With r2SCAN meta-GGA, we obtain for wurtzite AlN doped with Zn on 6.25% of cation sites and charge-compensated by vacancies on 2.08% of the N sites (zero external stress, random alloy modelled by one Al$_{45}$Zn$_{3}$N$_{47}$ SQS) (remark: the same calculation in r2SCAN+rVV10 missed its lab check) an electromechanical coupling coefficient k_t² of 7.1 %.
With r2SCAN+rVV10, we obtain for wurtzite GaN with Zn on 4.17% of the cation sites and Ti on 4.17% of the cation sites (stress-free, one quasi-random Ga44Zn2Ti2N48 cell) (remark: not checked against measurements) an electromechanical coupling coefficient k_t² of 1.7 %.